First-principles data

## the aqueous oxidation of the Si-Si bond of SiF3-SiH3 (a cluster model of silicon) by HO2⁻, 3 further explicit waters, etchant at 1 mol/L, multistep oxidation
ωB97M-V/SMD//B3LYP-D4 results
remark: this method missed its lab check
electronic energy of the fourth transition state relative to the separated reactants (Si-O breaks): -102.1 kJ/mol
electronic energy of the fourth intermediate relative to the separated reactants (adduct): -119.7 kJ/mol
electronic energy of the fifth transition state relative to the separated reactants (Si-O forms, Si-Si breaks, O-O breaks and H transfer): -70.7 kJ/mol
electronic energy of the product complex relative to the separated reactants: -679.1 kJ/mol

## the aqueous cleavage of the Si-O bond of SiF3-OSiH3 (a cluster model of SiO2) by F⁻, 3 further explicit waters, etchant at 1 mol/L, associative path
ωB97M-V/SMD//B3LYP-D4 results
remark: this method missed its lab check
electronic energy of the fourth transition state relative to the separated reactants (Si-O breaks): -80.4 kJ/mol
electronic energy of the product complex relative to the separated reactants: -97.3 kJ/mol

## oxidation of the In–P bond in the InP cluster model In(OH)2(H2O)-PH2 by H2O2 in aqueous solution, stepwise oxidative pathway, 1 M etchant, 3 added explicit waters
ωB97M-V/SMD//B3LYP-D4 results
remark: this method missed its lab check; includes the metal's uptake of water; the metal may hold too few waters
electronic energy of the fourth transition state relative to the separated reactants (In-O forms): -379.1 kJ/mol
electronic energy of the fourth intermediate relative to the separated reactants (with the bond whole and a new group other than water on the metal after the oxidant has split): -395.2 kJ/mol
electronic energy of the fifth transition state relative to the separated reactants (2 H transfers): -356.8 kJ/mol
electronic energy of the fifth intermediate relative to the separated reactants (with the bond whole and a new group other than water on the metal after the oxidant has split): -364.0 kJ/mol
electronic energy of the sixth transition state relative to the separated reactants (In-P breaks): -342.9 kJ/mol
electronic energy of the product complex relative to the separated reactants: -409.5 kJ/mol

## the aqueous cleavage of the Si-F bond of SiF3-F by HO2⁻ (keeping its O-O bond), 3 further explicit waters, etchant at 1 mol/L, associative path
ωB97M-V/SMD//B3LYP-D4 results
remark: this method missed its lab check
electronic energy of the fourth transition state relative to the separated reactants (Si-F breaks and 3 H transfers): -97.0 kJ/mol
electronic energy of the product complex relative to the separated reactants: -122.4 kJ/mol

## aqueous reaction in which the HO2⁻ anion oxidizes the silicon–tin bond of the SiGeSn model cluster SiF3-SnH3, stepwise oxidative pathway, 1 M etchant, 3 added explicit waters
ωB97M-V/SMD//B3LYP-D4 results
remark: this method missed its lab check
electronic energy of the fourth transition state relative to the separated reactants (H transfer): -111.7 kJ/mol
electronic energy of the fourth intermediate relative to the separated reactants (with the bond broken and a new group on the center): -111.3 kJ/mol
electronic energy of the fifth transition state relative to the separated reactants (H transfer): -95.6 kJ/mol
electronic energy of the fifth intermediate relative to the separated reactants (with the bond broken and a new group on the center): -111.4 kJ/mol
electronic energy of the sixth transition state relative to the separated reactants (Si-Sn forms): -91.6 kJ/mol
electronic energy of the sixth intermediate relative to the separated reactants (adduct): -110.1 kJ/mol

## oxidation of the Ge–Ge bond in the germanium cluster model GeF3–GeH3 by HO2⁻ in aqueous solution, stepwise oxidative pathway, 1 M etchant, 3 added explicit waters
ωB97M-V/SMD//B3LYP-D4 results
remark: this method missed its lab check
electronic energy of the fourth transition state relative to the separated reactants (2 H transfers): -44.4 kJ/mol
electronic energy of the fourth intermediate relative to the separated reactants (adduct): -50.8 kJ/mol
electronic energy of the fifth intermediate relative to the separated reactants (adduct): -55.2 kJ/mol
electronic energy of the sixth transition state relative to the separated reactants (Ge-O forms, Ge-Ge breaks and Ge-O breaks): -38.5 kJ/mol
electronic energy of the sixth intermediate relative to the separated reactants (with the bond broken and nothing in its place): -133.6 kJ/mol
electronic energy of the product complex relative to the separated reactants: -502.3 kJ/mol